compound  case  theory  remark  result
bare, unpassivated (10-10) AlN  Si atom (in C6H16NSi; bonded to 2 H and N, and to N of the surface) of reacted SiH3(NiPr2) (split into C6H16NSi (on Al and N) and H (on Al)), adsorbate coverage of 1.08 per nm²  HSE06 ΔSCF on r²SCAN+rVV10 geometries  not checked against measurements; other products may be lower  shift in Si 2p3/2 binding energy from that of Si bonded to 3 H and N in SiH3(NiPr2) vapor 0.05 eV
second transition state in the aqueous cleavage of the Ge-F bond of Ge(OH)3-F by HF with H3O⁺  3 further explicit waters, etchant at 1 mol/L, its parts already together, associative path; at this point: Ge-F breaks and H transfer  ωB97M-V/SMD//B3LYP-D4  -  Ge–F(leaving group) Wiberg bond index 0.10; intrinsic atomic orbital (IAO) charge on the Ge center 1.85 e; q_IAO(leaving F) -0.58 e
bare Ir(111)  ordered monolayer of the carboxylic acid C7H6O2 (R-COOH → RCOO* + ½ H2, R = phenyl), 5.24 molecules per nm², 2 per cell  rev-vdW-DF2  this kind of calculation missed its lab check; such tilts were far too large  average inclination of the tails to the substrate normal 0.0 degrees
H-terminated Ge(001)-(2×1)  reaction SiH4(g) + H* → SiH3* + H2(g) (exchange with a surface group; the molecule's Si atom gives one of its own H atoms to the leaving group, and takes the surface's) at a surface Sn atom next to Ge, lateral cell area of 2.56 nm²  transition-state theory on HSE06-D3(BJ)//r²SCAN+rVV10  not checked against measurements; a lower path may exist  common logarithm of the barrier-crossing frequency per free site, in s⁻¹, from the gas at 1 Torr and 300 °C -13.4; common logarithm of the barrier-crossing frequency per free site, in s⁻¹, from the gas at 1 Torr and 400 °C -10.5; common logarithm of the barrier-crossing frequency per free site, in s⁻¹, from the gas at 1 Torr and 500 °C -8.4; log10 of the rate constant in s⁻¹ from the adsorbed state at 300 °C -6.7; log10 of the rate constant in s⁻¹ from the adsorbed state at 400 °C -3.6; log10 of the rate constant in s⁻¹ from the adsorbed state at 500 °C -1.3